Compound; Symmetry; Method; Refractive index; Birefringence
orthorhombic Ti₂NbO₂N₃; Cmc2₁; r2SCAN, of the electrons alone, at long wavelengths; 3.065; 0.765